First-principles data

| crystal | system | theory | remark | log10 of the Eyring rate per bond in s⁻¹ (80 °C, 1 mol/L of etchant) |
|---|---|---|---|---|
| Si-Si bond-breaking attack of OH⁻(aq) on the Si(SiH3)2(OH)-SiH3 cluster model of silicon | 1 further explicit water, etchant at 1 mol/L, associative path | DLPNO-CCSD(T)/CBS//B3LYP-D4 plus ωB97M-V/SMD solvation | this method missed its lab check; the change with temperature is unreliable; with so few waters the separated reactants lie too high, so the etchant seems too reactive | 3.1 |